We ran HSE06-D3//r²SCAN+rVV10 on BCl3 on clean amorphous InGaZnO4 (coverage 0.86 per nm², intact) (remark: not checked against measurements; partly dissociated, with a bond stretched by over 18%; one small patch, and a learned potential made the glass; at best metastable, as a reacted form is lower in r2SCAN+rVV10) and found that its adsorbate binding energy E_b (more negative = stronger binding) is -2.40 eV.
We ran RPBE-D3//r²SCAN+rVV10 on SiMe3Cl adsorbed on bare β-Ga2O3(010) (coverage 0.73 per nm², intact) (remark: not checked against measurements; the surface is metastable, as it has a lower form; at best metastable, as a reacted form is lower in r2SCAN+rVV10) and found that its adsorbate binding energy E_b (more negative = stronger binding) is -0.82 eV.
When SnI4 adsorbed on silanol-terminated α-cristobalite SiO2(101), 4.9 single (non-geminal) silanols per nm² (coverage 0.61 per nm², intact) is calculated with ωB97M-V//r²SCAN+rVV10 (remark: the same calculation in r2SCAN+rVV10 missed its lab check), the adsorbate binding energy E_b (more negative = stronger binding) is -0.76 eV.
When SiH3(OH) adsorbed on hydroxylated α-Al2O3(0001), with 15.3 bridging OH per nm² (coverage 0.73 per nm², intact) is calculated with HSE06-D3//r²SCAN+rVV10 (remark: not checked against measurements), the adsorbate binding energy E_b (more negative = stronger binding) is -0.88 eV.
When NMe3 adsorbed on bare Ru(0001) (coverage 0.99 per nm², intact) is calculated with r²SCAN+rVV10 (remark: this method missed its lab check), the adsorbate binding energy E_b (more negative = stronger binding) is -1.54 eV.
When SiI3CH2CHCH2 adsorption on Si-terminated MnP-type RhSi(011), axes ordered b < a < c is calculated with optB88-vdW//rev-vdW-DF2 (remark: the same calculation in rev-vdW-DF2 missed its lab check), the adsorption energy ΔE_ads (exothermic negative) is -1.59 eV and the formation energy w.r.t. CH4(g) + SiH4(g) + HI(g) + H2(g) is -0.88 eV.
We ran optB88-vdW//rev-vdW-DF2 on adsorbed SiCl3F on Si-terminated C54-TiSi2(111) (remark: the same calculation in rev-vdW-DF2 missed its lab check) and found that its adsorption energy ΔE_ads (exothermic negative) is -0.48 eV and its formation energy w.r.t. HF(g) + SiH4(g) + HCl(g) + H2(g) is -4.24 eV.
We ran RPBE//rev-vdW-DF2 on Mo((CH3)3CN)2(N(CH3)2)2 adsorbed on Mo(110) precovered with 14.3 Zn per nm² (1.75 nm² cell) (remark: the same calculation in rev-vdW-DF2 missed its lab check on clean surfaces) and found that its adsorption energy ΔE_ads (exothermic negative) is 1.54 eV.